crystal & symmetry & case & method & quadrupole splitting (Ir) [mm/s] & field gradient Vzz (Ir) [×10²¹ V/m²] & field gradient's asymmetry (Ir) \\
\hline
Sc$_{3}$IrCu & Cmcm & iridium-193 Mössbauer spectra & r²SCAN & 0.12 & 0.77 & 0.45 \\